Calculated properties

compound & space group & system & theory & result \\
\hline
LiLuSTe & P3m1 & - & DFT (r2SCAN) & V/N 25.6 Å³/atom \\
GaAl$_5$P$_6$ & R3 & neutral missing Al atom (site 2 of 3), 48-atom host supercell, chemical potentials taken from the elemental phases & hybrid DFT (HSE06) & energy of formation 5.65 eV \\
TaNb$_4$VC$_3$ & P3m1 & neutral Ta-on-vanadium antisite, 36-site supercell & DFT (r2SCAN) & D(E) averaged from about 0.4 eV below to about 0.4 eV above E$_F$ 0.395 states/eV per atom \\
Zr$_4$PtGa$_3$ & Pmm2 & neutral Ga-on-Pt antisite, 32-site supercell & DFT-PBEsol & D(E) averaged from about 0.4 eV below to about 0.4 eV above E$_F$ 0.740 states/eV per atom \\
WIr$_2$Al & - & slab cut parallel to the (110) plane, thickness ≈ 10 Å, Ag substituted for the outermost Al & DFT-PBEsol & D(E) averaged from about 0.2 eV below to about 0.2 eV above E$_F$ 0.587 states/eV per atom \\
Ba$_2$CaPd$_3$O$_6$ & Fmmm & Sr-on-Ba substitution (8-fold site), x_Sr = 25% & hybrid DFT (HSE06) & computed widest band gap in the vicinity of the Fermi level 3.087 eV; computed HOMO-LUMO gap 3.087 eV \\
Ti2TaSi6 & C222 & (001) surface, 13.1 Å film & optB86b-vdW & E$_{vac}$ − E$_F$ 4.03 eV \\
Sc$_2$InAl$_3$N$_6$ & Pmm2 & P-on-N substitution (next to 4 Al and 2 In), 1 in every 24 substituted & DFT (r2SCAN) & ΔE$_{sub}$ 3.75 eV \\